MnIr2Al4(0001) slab (R-3m, #166), 20.1 Å film by PBEsol+DMFT → largest long-lived d-shell local moment in the paramagnetic state 3.141 μB, max. d-shell μ_inst 3.353 μB
Cu3AsSe4 (Pmn21), neutral Cu-on-As antisite, 32-atom cell, from the pure elements by SevenNet-l3i5 (machine-learned potential) → energy of formation 0.21 eV
HfZr4PtS12 (C2/m, #12) by r²SCAN+D3(BJ) → V/N 22.1 Å^3/atom
MgZnS2(001) slab (Pnma, #62), 13.7 Å film by r2SCAN → electron affinity χ 3.09 eV